Calculated properties

* SnGaLi (space group P6$_3$mc, hexagonal): r²SCAN ΔE$_f$ -0.30 eV per atom